Simulation summary

Y2Sc4As3Te3 [P-1] by HSE06 => D(E) averaged from about 0.4 eV below to about 0.4 eV above EF 0.359 states/eV per atom, energy of mixing ΔE_mix (reference states: Sc₂AsTe and Y₂AsTe, both in space group R3̄m) 15.28 meV atom⁻¹
1T-TaS₂, lead atom occupying a tantalum lattice site (PbTa), 11.1% Pb by rVV10 (remark: doubtful: the cells may differ in a second way, such as a distortion that only some of them made, so their differences needn't come from the stated change) => D(E) averaged from about 0.4 eV below to about 0.4 eV above EF 0.411 states/eV per atom
Nb4MoCN4 [P3m1], neutral Nb-on-Mo antisite, 40-atom cell by MGGAC => D(E) averaged from about 0.4 eV below to about 0.4 eV above EF 0.177 states/eV per atom
Nb8CN4 [P4/mmm] by HSE06 => D(E) averaged from about 0.4 eV below to about 0.4 eV above EF 0.439 states/eV per atom